Computed values

Task: estimate the DFT-PBEsol result for Sc₃O₄Br (space group P4/mmm).
Answer: electron effective mass m* 1.01 m0

Q: What does DFT-PBEsol give for CuAuRb₂Te₂ (space group C2/m)?
A: The electron effective mass m* is 0.29 m0.

Q: What does DFT-r2SCAN give for AgRbCsSb (space group P2₁/m) (remark: doubtful)?
A: The electron effective mass m* is 0.45 m0.

Q: What does DFT-PBEsol give for Mg2Cd3ZnSe6 (space group P-4m2)?
A: The electron effective mass m* is 0.11 m0.